rhombohedral Ti₃N₂ (R3̄c), plane: (0 0 1), along: 1 0 0 | DFT-r2SCAN | theoretical shear strength: 20.3 GPa | shear strain at peak stress: 22 %